r2SCAN meta-GGA gives NiGe (nickel germanide) (Pnma) (MnP-type structure, axes b < a < c, in tension along [010], other stresses relaxed) a distance between the Ni-Ni neighbours that the load stretches most (at 10% tensile strain) of 2.949 Å, a distance between the Ni-Ni neighbours that the load stretches most (at 11.2% tensile strain) of 2.969 Å, a distance between the Ni-Ni neighbours that the load stretches most (at 11.9% tensile strain) of 2.981 Å, a distance between the Ni-Ni neighbours that the load stretches most (at 12.2% tensile strain) of 3.039 Å and a distance between the Ni-Ni neighbours that the load stretches most (at 12.5% tensile strain) of 3.574 Å.